Simulation summary

Si(100)-(2×1), with one H on each dimer atom, etch step (*O)(*Si)(*SiH)SiF + HF(g) + H2O(g) → (*O)(*SiH)SiF2 + *SiH + H2O(g) (HF breaking the Si-Si back bond, with H2O as the proton's relay; O inserted in one of its back bonds), 1.18 nm² cell / r2SCAN+rVV10 (remark: the saddle covers only a later part of the step) / change in the cell's outward dipole (at the transition state, from the surface before the step) 0.23 e Å / Hirshfeld charge of the reacting F atom (at the transition state) -0.14 e / Hirshfeld charge of the reacting O atom (at the transition state) -0.07 e